Computed values

When Ag2Ca [Cmcm] is calculated with r2SCAN, the interband ε2 (0.5 eV) is 80, the interband ε2 (0.75 eV) is 61, the interband ε2 (1 eV) is 28, the interband ε2 (1.25 eV) is 16, the interband ε2 (1.5 eV) is 11 and the interband ε2 (2 eV) is 6.9.
When TlK2SeS [P21/m] is calculated with r2SCAN+rVV10, the interband ε2 (3 eV) is 1.9 and the interband ε2 (5 eV) is 4.9.
We ran r2SCAN on Ga5Cu2Y4 [P2/m] and found that its interband ε2 (3 eV) is 13 and its interband ε2 (5 eV) is 6.7.
When Nb6Ta5Zr [Immm] is calculated with r2SCAN, the interband ε2 (3 eV) is 18 and the interband ε2 (5 eV) is 19.
When Sc4Mg3Hf [P4/mmm] is calculated with r2SCAN, the interband ε2 (3 eV) is 9.6 and the interband ε2 (5 eV) is 6.2.
When Ga2AuBa [Cmcm] is calculated with r2SCAN, the interband ε2 (0.5 eV) is 48, the interband ε2 (0.75 eV) is 30, the interband ε2 (1 eV) is 24, the interband ε2 (1.25 eV) is 20, the interband ε2 (1.5 eV) is 21 and the interband ε2 (2 eV) is 14.
We ran r2SCAN on Ru3W [I4/mmm] and found that its interband ε2 (0.5 eV) is 124, its interband ε2 (0.75 eV) is 110, its interband ε2 (1 eV) is 74, its interband ε2 (1.25 eV) is 49, its interband ε2 (1.5 eV) is 52 and its interband ε2 (2 eV) is 36.
When Rh6Ce2H [Fm-3m] is calculated with r2SCAN, the interband ε2 (3 eV) is 24 and the interband ε2 (5 eV) is 20.